Calculated properties

crystal; system; theory; remark; result
an isolated pair of neutral Mn and Ta atoms; lowest electronic state found, relative to the separate atoms; scalar-relativistic MP2; "not checked against measurements; lacks spin-orbit coupling, which matters here; far from CCSD(T), as second order isn't enough"; "E_int at R = 1.5 Å -7.328 eV; E_int at R = 1.6 Å -9.936 eV"
nitrogen–argon neutral-atom pair in isolation; ΔE = E_pair − ΣE_atom, lowest electronic state identified; scalar-relativistic MP2; not checked against measurements; "E_int at R = 0.8 Å 75.41 eV; E_int at R = 0.9 Å 44.05 eV; E_int at R = 1 Å 26.28 eV; E_int at R = 1.1 Å 16.25 eV; E_int at R = 1.2 Å 10.60 eV; E_int at R = 1.3 Å 7.385 eV"
cesium–rhenium neutral-atom pair in isolation; ΔE = E_pair − ΣE_atom, lowest electronic state identified; scalar-relativistic MP2; "not checked against measurements; lacks spin-orbit coupling, which matters here"; "E_int at R = 1.2 Å 141.5 eV; E_int at R = 1.3 Å 93.50 eV; E_int at R = 1.4 Å 61.87 eV; E_int at R = 1.5 Å 41.21 eV; E_int at R = 1.6 Å 27.28 eV; E_int at R = 1.8 Å 11.50 eV"
sulfur–gallium neutral-atom pair in isolation; ΔE = E_pair − ΣE_atom, lowest electronic state identified; scalar-relativistic LDA; not checked against measurements; "E_int at R = 0.2 Å 9351.4 eV; E_int at R = 0.25 Å 5822.6 eV; E_int at R = 0.3 Å 3761.2 eV; E_int at R = 0.35 Å 2529.1 eV; E_int at R = 0.4 Å 1773.4 eV; E_int at R = 0.45 Å 1291.7 eV"